DFT results

When a pair made of a missing Si atom and a vanadium atom occupying a Si lattice site in 4H-silicon carbide (first defect on the hexagonal (h) and second on the cubic (k) Si site, net magnetic moment 1 μB when the charge is -2 and 0 μB when it is -3) is calculated with HSE (remark: the spin is unsure; may be a broken-symmetry spin state), the transition level above valence band (-2/-3) is 2.66 eV and the transition level below conduction band (-2/-3) is 0.48 eV.

We ran DD-r2SCAN on Pt_Sn in tetragonal rutile tin dioxide (spin-polarized, total moment 1 μB at charge state +1 and 0 μB at charge state 0) and found that its transition level above valence band (+1/0) is 1.24 eV and its transition level below conduction band (+1/0) is 2.75 eV.